When AgAlGeSe2S2 (space group C2, #5) is calculated with TM, the alloy formation enthalpy from the I-4 parent compounds AgAlGeSe4 and AgAlGeS4 is 3.151 meV atom⁻¹.